First-principles data

In2Ca3As4 in Pnnm, #58 | r2SCAN and r2SCAN+rVV10 | highest infrared-active longitudinal optical mode frequency 260 cm-1
TlV5S8 in Cm | r2SCAN and PBEsol+U | longitudinal piezoelectric e constant maximised over direction 0.24 C/m2 | maximum longitudinal piezoelectric strain coefficient 3.3 pC/N | max. shear d coefficient 8.0 pC/N | abs(d_h) 1.0 pC/N | maximum longitudinal piezoelectric voltage coefficient g_33* 11.3 mV m/N | largest squared thickness coupling factor 0.2 %
double perovskite NbHoBa2O6 | r²SCAN (remark: has imaginary modes) | largest imaginary phonon frequency -69 cm-1 | max. phonon frequency 812 cm-1
C8H4N4O2Pb in C2221, electrons | HSE06 with spin–orbit coupling (remark: The electrons are so heavy that they may hop rather than move in bands, which the calculation assumes) | Seebeck coefficient S at T = 300 K and doping concentration 1e+18 cm⁻³ -714 uV/K | Seebeck coefficient S at T = 300 K and doping concentration 1e+19 cm⁻³ -515 uV/K | Seebeck coefficient S at T = 300 K and doping concentration 1e+20 cm⁻³ -316 uV/K | Seebeck coefficient S at T = 300 K and doping concentration 1e+21 cm⁻³ -116 uV/K